Simulation summary

[HSE06] O vacancy close to the Ge(001)/GeO2 interface, at a depth of 0.4 Å in amorphous GeO2 from interface 1, 2-fold coordinated by Ge (remark: one site in one model; one charge is only metastable; not converged with the cell's size; this method missed its lab check): E − Ev of Ge for the vertical +2 → +1 transition = 0.35 eV, structural relaxation energy after vertical charging, q = +2 to q = +1 = 0.52 eV, ΔQ = (Σ mi ΔR_i²)^½ between charge states +2 and +1 = 5.6 amu^½ Å